Computed values

[DFT (r2SCAN)] HfIn (P2/m, No. 10): R at λ = 450 nm = 51 %, R at λ = 550 nm = 50 %, R at λ = 633 nm = 52 %, R at λ = 650 nm = 52 %
[DFT (r2SCAN)] K3NaCr2O8 (P-3m1): Eg (r2SCAN, no SOC) = 3.32 eV
[DFT (r2SCAN)] YCo2B2 (C2/c): first-neighbor distance r(B–B) = 1.80 angstrom, closest Co–B contact distance = 2.00 angstrom, closest Y–B contact distance = 2.69 angstrom
[r2SCAN + spin-orbit coupling] Sr₂BeZrS₅ (Cmc2₁, No. 36): electronic band gap at the r2SCAN+SOC level = 1.19 eV
[DFT (r2SCAN)] Cu₂PdTe₄ (Imma, No. 74): L* (CIELAB colour) = 82, a* value = -5, b* = 5, C*ab = 7
[DFT (r2SCAN)] post-perovskite CaIrO₃: 44 component of the elastic stiffness tensor in Voigt notation = 67.7 GPa, 55 component of the elastic stiffness tensor in Voigt notation = 55.6 GPa, 66 component of the elastic stiffness tensor in Voigt notation = 80.2 GPa
[DFT (r2SCAN)] La3Pt2B2N3 (I4/mmm): ħω_p (intraband, unscreened) = 3.68 eV, minimum unscreened plasma energy over polarizations = 2.79 eV, lowest plasmon energy = 11.72 eV, opaque-surface solar absorptance α_sol = 60 %, light transmittance τv of a 10 nm layer = 57 %, hyperbolic spectral bandwidth Δ(ħω) = 0.00 eV
[r2SCAN+U] ZnV₃O(PO₄)₃ (P2₁/m, No. 11): volume magnetization μ0M = 0.10 T
[DFT (r2SCAN)] MgGaAl₆ (Amm2, No. 38): ħω_p (intraband, unscreened) = 9.89 eV, minimum unscreened plasma energy over polarizations = 9.65 eV, lowest plasmon energy = 15.06 eV, plasmonic figure of merit −ε′/ε″ at 633 nm = 1.5, opaque-surface solar absorptance α_sol = 11 %, light transmittance τv of a 10 nm layer = 7 %
[DFT (r2SCAN)] Ca₂Au₂InGa₃ (Cm, No. 8): bulk modulus B = 71 GPa
[r2SCAN+rVV10] Ba₂AuGa (R3m, No. 160): Ba 5p orbital occupancy per atom = 6.0, barium 5p band centre (filled states only, Fermi level at zero) = -14.31 eV, Au 5d orbital occupancy per atom = 9.7, gold 5d band centre (filled states only, Fermi level at zero) = -4.89 eV, Ga 4s orbital occupancy per atom = 1.6, gallium 4s band centre (filled states only, Fermi level at zero) = -6.01 eV
[r2SCAN+rVV10] C₁₅H₁₀F₂O (P1̄, No. 2): F 2p orbital occupancy per atom = 5.3, centroid of the occupied F 2p PDOS (E_VBM = 0) = -6.07 eV